- MgRh2PdB (P2/m, No. 10), Cu_Pd center, 1 in 6: r2SCAN+SOC mean density of states in a window of roughly ±0.4 eV centred on EF 0.691 states/eV per atom
- CuAl5 (P-6m2, No. 187): PBEsol mean density of states in a window of roughly ±0.4 eV centred on EF 0.410 states/eV per atom
- TiNiCuZn (F-43m, No. 216): MVS mean density of states in a window of roughly ±0.4 eV centred on EF 0.693 states/eV per atom
- Li2NiCuO4 (P2/m): r2SCAN mean density of states in a window of roughly ±0.4 eV centred on EF 0.162 states/eV per atom
- Y2Pt6P (C2/m, No. 12): WC mean density of states in a window of roughly ±0.4 eV centred on EF 0.382 states/eV per atom
- Ti2Pt3S5Se5 (P3m1), neutral S vacancy (site 3 of 5), 45-atom cell: r2SCAN mean density of states in a window of roughly ±0.4 eV centred on EF 0.300 states/eV per atom
- MgZr9In2 (P4/mmm), neutral N interstitial, 24-atom cell: r2SCAN mean density of states in a window of roughly ±0.4 eV centred on EF 0.863 states/eV per atom
- Ta2Si (I4/mcm), Nb substituting for Si, 1 in 8: r2SCAN+SOC mean density of states in a window of roughly ±0.4 eV centred on EF 0.658 states/eV per atom
- IrGe4 (C2/c), neutral Ir interstitial, 30-atom cell: HSE06 (remark: doubtful: the cells may differ in a second way, such as a distortion that only some of them made, so their differences needn't come from the stated change) mean density of states in a window of roughly ±0.4 eV centred on EF 0.166 states/eV per atom
- Pt3Si (C2/m, No. 12), Sn_Si center, 1 in 8: r2SCAN mean density of states in a window of roughly ±0.4 eV centred on EF 0.312 states/eV per atom
- Hf3CoGe2 (Pnma): OFR2 mean density of states in a window of roughly ±0.4 eV centred on EF 0.618 states/eV per atom
- Ti2Pd3 (C2/m, No. 12), Cd_Ti center, 1 in 12: HSE06 mean density of states in a window of roughly ±0.4 eV centred on EF 0.482 states/eV per atom